At the r2SCAN meta-GGA level, Y3S4 in I4/mmm shows a DOS(EF) of 0.23 per eV per atom.

At the r2SCAN meta-GGA level, Au4Pt2La3 in C2/m shows a DOS(EF) of 0.54 per eV per atom.

According to r2SCAN meta-GGA, AlIn3Sc2 in Cmmm has a DOS(EF) of 0.48 per eV per atom.

At the r2SCAN meta-GGA level, Zn4Au8Sc in I4/mmm shows a DOS(EF) of 0.33 per eV per atom.

At the r2SCAN meta-GGA level, Sn6Ag3Li17 in P31m shows a DOS(EF) of 0.25 per eV per atom.

At the r2SCAN meta-GGA level, Ta3C2 in P-3m1 shows a DOS(EF) of 0.48 per eV per atom.

According to r2SCAN meta-GGA, IrCu2O5 in C2/c has a DOS(EF) of 0.41 per eV per atom.

At the r2SCAN meta-GGA level, GaRh6Mn5 in Immm shows a DOS(EF) of 0.47 per eV per atom.

According to r2SCAN meta-GGA, Ag2CuLa2 in Amm2 has a DOS(EF) of 0.64 per eV per atom.

At the r2SCAN meta-GGA level, Tm3Ni6Al2 in Im-3m shows a DOS(EF) of 0.49 per eV per atom.

According to r2SCAN meta-GGA, In3RuY6 in P21/m has a DOS(EF) of 0.52 per eV per atom.

At the r2SCAN meta-GGA level, InAuRh2 in P4/mmm shows a DOS(EF) of 0.66 per eV per atom.

According to r2SCAN+rVV10, InCu2Te3 in Cc has a DOS(EF) of 0.41 per eV per atom.

According to r2SCAN meta-GGA, In3AgY2 in P3m1 has a DOS(EF) of 0.17 per eV per atom.

At the r2SCAN meta-GGA level, SnRuU in P-62m shows a DOS(EF) of 0.55 per eV per atom.

At the r2SCAN meta-GGA level, Pt2Ir2La2P3 in I-4m2 shows a DOS(EF) of 0.43 per eV per atom.